{"compound": "CdSnP2", "space_group": "R3m, no. 160", "system": "Bi-on-Sn substitution (Bi_Sn), 1 in 7", "method": "r²SCAN", "remark": "doubtful", "density of states within about 0.4 eV of the Fermi level [states/eV per atom]": 0.171}
{"compound": "ScYO3", "space_group": "C2/m, no. 12", "system": "(100) slab, 17.5 Å film", "method": "GGA-PBEsol", "electron affinity [eV]": 2.24}
{"compound": "NbVO5", "space_group": "Cm, no. 8", "system": "(010) slab, 7.4 Å film", "method": "HSE", "calculated band gap [eV]": 3.35}
{"compound": "AlPb", "space_group": "P4/mmm", "method": "GGA-PBEsol", "Drude plasma energy (mean over directions) [eV]": 10.45, "Drude plasma energy (in the basal plane) [eV]": 10.57, "Drude plasma energy (along c) [eV]": 10.19, "resistivity times mean free path, ρλ (mean over directions) [10⁻¹⁶ Ω m²]": 6.583, "resistivity times mean free path, ρλ (in the basal plane) [10⁻¹⁶ Ω m²]": 6.497, "resistivity times mean free path, ρλ (along c) [10⁻¹⁶ Ω m²]": 6.761}